r²SCAN gives YAu2Zn (Pnma) a total DOS at the Fermi energy calculated with SOC of 0.53 per eV per atom.